formula, space group, system, theory, remark, defect formation energy [eV]
monoclinic Zn4CdMg3S8, "Cm, monoclinic", "neutral native S interstitial (S_{i}), relative to the pure elements, supercell of 32 atoms", HSE06, doubtful: it includes the strain energy of another functional's geometry, 1.9
TaZr2S6, -, "neutral Ta on the Zr site (Ta_{Zr}) in a sheet, relative to the pure elements, supercell of 27 atoms", rev-vdW-DF2, doubtful: it includes the strain energy of another functional's geometry, 2.0
rhombohedral Mg9Ca2Sr, "R-3m, rhombohedral", "neutral Sr on the Mg site (Sr_{Mg}) (site 2 of 3), relative to the pure elements, supercell of 48 atoms", HSE06, doubtful: it includes the strain energy of another functional's geometry, 0.8
tetragonal Zn4Cu3Ti, "P4/mmm, tetragonal", "neutral Zn on the Ti site (Zn_{Ti}), relative to the pure elements, supercell of 32 atoms", SOGGA, doubtful: it includes the strain energy of another functional's geometry, 0.6
Cd4Sn5GeO16, P-1, "neutral Sn interstitial, 26-atom cell, from the pure elements", r²SCAN+rVV10, doubtful: it includes the strain energy of another functional's geometry, 0.5
monoclinic Ga7Fe5Sc, "Cm, monoclinic", "neutral Fe monovacancy (V_{Fe}) (next to 3 Fe and 7 Ga), relative to the pure elements, supercell of 26 atoms", PBEsol, -, 1.3
Mo5Se8Te2, -, "neutral Te monovacancy (V_{Te}) (site 2 of 2) in a sheet, relative to the pure elements, supercell of 30 atoms", LDA, doubtful: it includes the strain energy of another functional's geometry, 2.6
hexagonal LaBaTe2, "P6_3/mmc, hexagonal", "neutral La monovacancy (V_{La}), relative to the pure elements, supercell of 32 atoms", HSE06, doubtful: it includes the strain energy of another functional's geometry, 1.9
trigonal W3TaS7Te, "P3m1, trigonal", "neutral S monovacancy (V_{S}) (site 7 of 7), relative to the pure elements, supercell of 36 atoms", LDA, doubtful: it includes the strain energy of another functional's geometry, 3.1
monoclinic Ga6PAs2Sb3, "Cm, monoclinic", "neutral P on the Ga site (P_{Ga}) (next to 2 As and 2 Sb), relative to the pure elements, supercell of 36 atoms", r²SCAN, doubtful, 2.2
rhombohedral WTa3C3, "R3m, rhombohedral", "neutral native W interstitial (W_{i}), relative to the pure elements, supercell of 28 atoms", PBEsol, -, 9.5
orthorhombic Cu2K3O4, "Cmcm, orthorhombic", "neutral H interstitial (H_{i}), relative to the pure elements, supercell of 36 atoms", r²SCAN, -, -0.2